Calculated properties

crystal, symmetry, case, method, ground-state Bader charge of Sn [e]
CuAu-I ordered InGaAs2, P-4m2, "Sn on In's site next to a vacancy of As, In and Ga in alternate (001) planes (the real alloy is mostly random), charge 0, atom: Sn with 3 As at 2.66 to 2.73 Å and 1 In at 3.23 Å, part of the defect", DFT (r2SCAN), 0.53